indium gallium zinc oxide [P2/m, #10], pair made of a vacancy on the Zn sublattice and an Al atom occupying a Zn lattice site (V_{Zn}–Al_{Zn}), Ga and Zn ordered in rows, charge 0, spin 1/2, about C1 symmetry, nucleus: O with 1 Ga at 1.90 Å and 1 Zn at 2.00 Å, with the most spin by DD-PBE0 on HSE06 geometries (remark: this charge is never the stable one) => a_iso(¹⁷O) -45.4 MHz, uniaxial hyperfine constant b of the oxygen-17 nucleus (A∥ = a + 2b) -126 MHz, e²qQ/h for ¹⁷O -13.5 MHz, ∫(ρ↑ − ρ↓) dV over the atom's Voronoi cell 0.838 electrons
(101) face of alpha-cristobalite SiO₂ carrying 4.9 hydroxyls per square nanometre as single silanols, O atom (in BCl3HHfO2; bonded to B and Hf; accepting an H bond from O) of the adsorbed product of the step B-O-H* + HfCl4 → B-O-HfCl3* + HCl (earlier: BCl3 binds at O-H and loses Cl as HCl, then H2O replaces the grafted group's Cl with OH, releasing HCl (twice)), coverage 0.61 per nm² by PBEsol ΔSCF on r2SCAN+rVV10 geometries (remark: its lab check passed, but had no case like this; the product may have lower forms) => O 1s core-level binding energy (CLBE, from the surface's pre-adsorption vacuum level, aligned to one measured peak) 537.25 eV, oxygen 1s core-electron binding energy shift (ΔCEBE) from the same level in the substrate -0.69 eV